DFT results

Within DFT-PBEsol, Cu₂CrGaO₄ [P-3m1] (moments aligned in the same direction) is found to have a net spin moment of 0.38 μB/atom.
Sr₄V₃O₁₀ [I4/mmm] was studied in DFT-PBEsol (remark: not the ground state), where its net spin moment equals 0.04 μB/atom.
YMnNiGe2 [I-4m2] was studied in DFT-PBEsol, where its net spin moment equals 0.61 μB/atom.
YbFeIn₅ [P4/mmm] was studied in PBEsol+SOC (remark: not the ground state; 4f moments left out), where its net spin moment equals 0.21 μB/atom.
LaCe2SnO [P4/mmm] was studied in PBEsol+U, where its net spin moment equals 0.31 μB/atom.
Fe₁₀Si [C2/m] ((010)-layered antiferromagnetic order) was studied in mBEEF, where its net spin moment equals 0.00 μB/atom.
Within DFT-HSE06, CaSc2FeO6 [R-3] is found to have a net spin moment of 0.20 μB/atom.
Within DFT-HSE06, Sr2FeNbO6 [Fm-3m] is found to have a net spin moment of 0.50 μB/atom.
AgMnTiS₄ [Imma] (biaxially strained by -1.5% in the (001) plane) was studied in DFT-HSE06, where its net spin moment equals 0.00 μB/atom.
CaMnWO₆ [P312] was studied in DFT-PBEsol, where its net spin moment equals 0.33 μB/atom.
Within DFT-r2SCAN, Ba2RuNbO6 [P4/mmm] (P4/mmm order with 33% unlike pairs) is found to have a net spin moment of 0.12 μB/atom.
Within DFT-r2SCAN, Gd₃In₃Si [Imm2] is found to have a net spin moment of 3.27 μB/atom.
FeVO₄ [Cmmm] was studied in rSCAN (remark: doubtful: the run may have ended in a false, metastable or unconverged electronic or spin state), where its net spin moment equals 0.35 μB/atom.
Within DFT-r2SCAN, Ti2ZrMoSe8 [C2/m] (+3% biaxial strain in the (100) plane) is found to have a net spin moment of 0.18 μB/atom.
Within DFT-PBEsol, FePt3Ni2 [P-1] (C2/m order) is found to have a net spin moment of 0.89 μB/atom.
Ni3Li [Pmm2] was studied in HSEsol, where its net spin moment equals 0.47 μB/atom.